First-principles data

MS1 run on ZrNb4VIr2 [P-4m2, tetragonal] (remark: doubtful: it includes the strain energy of another functional's geometry) finished: ΔH_mix relative to ZrNb5Ir2 (P-4m2) and ZrV5Ir2 (P-4m2) = 13.91 meV atom⁻¹